Calculated properties

a single Al adatom at a B step (with a triangular microfacet), with Zn in every second site of its edge, of Al(111) | transition-state theory on RPBE with r²SCAN+rVV10's prefactor (remark: the same calculation in r2SCAN+rVV10 missed its lab check on barriers; the adatom is metastable, as it's lower once it enters or rearranges the surface; the added element's arrangement is assumed; the prefactor is assumed, and may be tenfold off) | exchange rate per path for step descent at 25 °C: 1.7e+09 s⁻¹ | exchange rate per path for step descent at 100 °C: 7.9e+09 s⁻¹ | exchange rate per path for step descent at 250 °C: 4.5e+10 s⁻¹ | exchange rate per path for step descent at 400 °C: 1.2e+11 s⁻¹